crystal; space group; functional; remark; result
tetragonal ordered Sr0.2Ca0.8Te; I4/mmm, No. 139; r2SCAN+rVV10; -; "pressure coefficient of the band gap dE_g/dP -69.7 meV/GPa; theoretical dE_g/d ln V 2.81 eV; theoretical hydrostatic deformation potential of the lowest direct gap (dE/d ln V) 2.77 eV; bulk modulus B 40.3 GPa"
Li3CuB3O7; P-1; DFT (r2SCAN); -; "pressure coefficient of the band gap dE_g/dP 8.1 meV/GPa; theoretical dE_g/d ln V -0.37 eV; theoretical hydrostatic deformation potential of the lowest direct gap (dE/d ln V) -0.38 eV; d ln μ/d ln V of the magnetic moment μ 0.02; bulk modulus B 45.0 GPa"
monoclinic Ba2CaAl2As4; C2/m, No. 12; r2SCAN+rVV10; -; "pressure coefficient of the band gap dE_g/dP -41.0 meV/GPa; theoretical dE_g/d ln V 1.93 eV; theoretical hydrostatic deformation potential of the lowest direct gap (dE/d ln V) 1.92 eV; bulk modulus B 47.1 GPa"
triclinic C14H20N6O8S2Zn; P-1, No. 2; r2SCAN+rVV10; -; "pressure coefficient of the band gap dE_g/dP -20.8 meV/GPa; theoretical dE_g/d ln V 0.30 eV; theoretical hydrostatic deformation potential of the lowest direct gap (dE/d ln V) 0.29 eV; bulk modulus B 14.3 GPa"
ZnCr2O7; P21; DFT (r2SCAN); -; "pressure coefficient of the band gap dE_g/dP -52.8 meV/GPa; theoretical dE_g/d ln V 0.58 eV; theoretical hydrostatic deformation potential of the lowest direct gap (dE/d ln V) 0.09 eV; bulk modulus B 10.9 GPa"
monoclinic Y2GeS5; P21/c, No. 14; DFT (r2SCAN); -; "pressure coefficient of the band gap dE_g/dP -16.1 meV/GPa; theoretical dE_g/d ln V 1.06 eV; theoretical hydrostatic deformation potential of the lowest direct gap (dE/d ln V) 0.16 eV; bulk modulus B 65.5 GPa"
monoclinic RbBiSiS4; P21/c, No. 14; r2SCAN+rVV10; -; "pressure coefficient of the band gap dE_g/dP -42.4 meV/GPa; theoretical dE_g/d ln V 1.00 eV; theoretical hydrostatic deformation potential of the lowest direct gap (dE/d ln V) 0.99 eV; bulk modulus B 23.6 GPa"
tetragonal BaC4O4; I4/mcm, No. 140; DFT (r2SCAN); -; "pressure coefficient of the band gap dE_g/dP 1.2 meV/GPa; theoretical dE_g/d ln V -0.06 eV; theoretical hydrostatic deformation potential of the lowest direct gap (dE/d ln V) -0.35 eV; bulk modulus B 51.2 GPa"
KRuF6; R-3m; DFT (r2SCAN); -; "pressure coefficient of the band gap dE_g/dP -13.6 meV/GPa; theoretical dE_g/d ln V 0.30 eV; theoretical hydrostatic deformation potential of the lowest direct gap (dE/d ln V) 0.30 eV; d ln μ/d ln V of the magnetic moment μ 0.02; bulk modulus B 21.7 GPa"
Sc2Te3; R-3; r2SCAN+rVV10; -; "pressure coefficient of the band gap dE_g/dP -81.0 meV/GPa; theoretical dE_g/d ln V 3.40 eV; theoretical hydrostatic deformation potential of the lowest direct gap (dE/d ln V) 3.32 eV; bulk modulus B 41.9 GPa"
monoclinic RbBiCl4; C2/c, No. 15; r2SCAN+rVV10; -; "pressure coefficient of the band gap dE_g/dP -281 meV/GPa; theoretical dE_g/d ln V 2.92 eV; theoretical hydrostatic deformation potential of the lowest direct gap (dE/d ln V) 2.89 eV; bulk modulus B 10.4 GPa"
rhombohedral GdSiO; R-3m, No. 166; DFT (r2SCAN); -; "pressure coefficient of the band gap dE_g/dP -11.2 meV/GPa; theoretical dE_g/d ln V 1.21 eV; theoretical hydrostatic deformation potential of the lowest direct gap (dE/d ln V) -1.19 eV; d ln μ/d ln V of the magnetic moment μ 0.01; bulk modulus B 108 GPa"
Ag3TiF7; R3m; DFT (r2SCAN); -; "pressure coefficient of the band gap dE_g/dP -13.3 meV/GPa; theoretical dE_g/d ln V 0.93 eV; theoretical hydrostatic deformation potential of the lowest direct gap (dE/d ln V) 0.82 eV; bulk modulus B 69.7 GPa"
orthorhombic Ca3Sb2; Pnma, No. 62; r2SCAN+rVV10; -; "pressure coefficient of the band gap dE_g/dP -26.8 meV/GPa; theoretical dE_g/d ln V 1.04 eV; theoretical hydrostatic deformation potential of the lowest direct gap (dE/d ln V) -0.29 eV; bulk modulus B 38.9 GPa"
triclinic Cd(N2H5)2(SO4)2; P-1, No. 2; r2SCAN+rVV10; -; "pressure coefficient of the band gap dE_g/dP 64.9 meV/GPa; theoretical dE_g/d ln V -2.59 eV; theoretical hydrostatic deformation potential of the lowest direct gap (dE/d ln V) -4.33 eV; bulk modulus B 39.9 GPa"
hexagonal Tb3FeAlS7; P63, No. 173; DFT (r2SCAN); "4f levels left out; 4f moments left out"; "pressure coefficient of the band gap dE_g/dP -17.0 meV/GPa; theoretical dE_g/d ln V 1.15 eV; theoretical hydrostatic deformation potential of the lowest direct gap (dE/d ln V) 0.37 eV; d ln μ/d ln V of the magnetic moment μ 0.16; bulk modulus B 67.9 GPa"
orthorhombic ordered BaTe0.25Se0.5S0.25; Imma, No. 74; r2SCAN+rVV10; -; "pressure coefficient of the band gap dE_g/dP -50.2 meV/GPa; theoretical dE_g/d ln V 1.97 eV; theoretical hydrostatic deformation potential of the lowest direct gap (dE/d ln V) 1.97 eV; bulk modulus B 39.3 GPa"
orthorhombic ordered Sr0.5Ca0.5CuO2; Amm2, No. 38; DFT (r2SCAN); -; "pressure coefficient of the band gap dE_g/dP -3.4 meV/GPa; theoretical dE_g/d ln V 0.32 eV; theoretical hydrostatic deformation potential of the lowest direct gap (dE/d ln V) 0.25 eV; d ln μ/d ln V of the magnetic moment μ 0.01; bulk modulus B 95.5 GPa"
orthorhombic Sr(OH)2; Pnma, No. 62; DFT (r2SCAN); -; "pressure coefficient of the band gap dE_g/dP 97.3 meV/GPa; theoretical dE_g/d ln V -4.17 eV; theoretical hydrostatic deformation potential of the lowest direct gap (dE/d ln V) -4.50 eV; bulk modulus B 42.8 GPa"
monoclinic BaHo4Si5O17; P21/m, No. 11; DFT (r2SCAN); 4f levels left out; "pressure coefficient of the band gap dE_g/dP 43.0 meV/GPa; theoretical dE_g/d ln V -5.19 eV; theoretical hydrostatic deformation potential of the lowest direct gap (dE/d ln V) -4.88 eV; bulk modulus B 121 GPa"
barium monoferrite (BaFe2S4); I4/m; DFT (r2SCAN); -; "pressure coefficient of the band gap dE_g/dP -16.9 meV/GPa; theoretical dE_g/d ln V 0.52 eV; theoretical hydrostatic deformation potential of the lowest direct gap (dE/d ln V) 1.44 eV; d ln μ/d ln V of the magnetic moment μ 0.38; bulk modulus B 30.6 GPa"
orthorhombic SrB2Se6; Cmc21, No. 36; r2SCAN+rVV10; -; "pressure coefficient of the band gap dE_g/dP -131 meV/GPa; theoretical dE_g/d ln V 3.41 eV; theoretical hydrostatic deformation potential of the lowest direct gap (dE/d ln V) 3.57 eV; bulk modulus B 26.1 GPa"
triclinic ZnV2O4; P1, No. 1; r2SCAN+U; -; "pressure coefficient of the band gap dE_g/dP -10.7 meV/GPa; theoretical dE_g/d ln V 2.02 eV; theoretical hydrostatic deformation potential of the lowest direct gap (dE/d ln V) 1.62 eV; d ln μ/d ln V of the magnetic moment μ 0.24; bulk modulus B 190 GPa"
tetragonal Sr2AgCuS2F2; P-4m2, No. 115; DFT (r2SCAN); -; "pressure coefficient of the band gap dE_g/dP 54.1 meV/GPa; theoretical dE_g/d ln V -3.68 eV; theoretical hydrostatic deformation potential of the lowest direct gap (dE/d ln V) -3.68 eV; bulk modulus B 68.1 GPa"